Formula, Space group, Theory, Shear modulus [GPa], Young's modulus [GPa]
ScZrC, R-3m, DFT (r2SCAN), 68, 170
LiSc2PSe2, P-3m1, r2SCAN+rVV10, 43, 106
Ni3GeTe2, No. 194, DFT-PBEsol, 24, 63
Mg2RhGa, No. 194, r2SCAN+rVV10, 37, 99
NbMoAs2S4, No. 14, DFT (r2SCAN), 24, 59
Sb2SiO5, No. 14, DFT (r2SCAN), 7, 17
MgCdZn2S4, No. 115, DFT (r2SCAN), 25, 68
CsPt2Ge2, No. 74, DFT (r2SCAN), 21, 53
CsCuTeS7, P21, DFT-PBEsol, 4, 9
Ca2Sn3GeP4, No. 166, DFT (r2SCAN), 28, 69
CaLaPd6, No. 123, DFT (r2SCAN), 40, 106
CuScTi2S6, P1, DFT (r2SCAN), 31, 77
KNi10Ge5, P4/m, DFT (r2SCAN), 38, 95
magnesium metastannate, No. 163, DFT (r2SCAN), 28, 79
CaYMgNbO6, No. 4, DFT (r2SCAN), 86, 218
Al2W3N6, No. 193, DFT (r2SCAN), 216, 523
Ni16Pt15AuGe7Si24B, No. 1, DFT (r2SCAN), 78, 204
MoGeSi, No. 129, DFT (r2SCAN), 141, 337
LaTi3NbN5, No. 59, DFT (r2SCAN), 120, 308
BaLaPd6, No. 123, DFT (r2SCAN), 34, 91
CoNi2OsRhPt4, No. 107, DFT (r2SCAN), 124, 321
Zr2CN, No. 166, DFT (r2SCAN), 180, 435
Li2Cu8Mg2As4S13, No. 23, DFT (r2SCAN), 21, 56
Ir2PbSn3Ge2, P21, DFT (r2SCAN), 21, 57